Crystal, System, Theory, Shortest distance from the molecule's O to the surface's W [Å], Shortest distance from the molecule's Hf to the surface's W [Å], Height of the precursor's Hf above the undisturbed layer's top heavy atom [Å], Net Bader charge of the adsorbed molecule [e]
bare W(110), "(cyclopentadienyl)trimethoxohafnium adsorbed on a full inhibitor layer of (dimethylamino)trimethylsilane (bound by SiMe3(NMe2) → SiC5H14N* + ½ H2; 2.0 per nm²), less one molecule per cell,, 1.48 nm² cell", r²SCAN+rVV10, 2.07, 2.77, -2.4, -0.66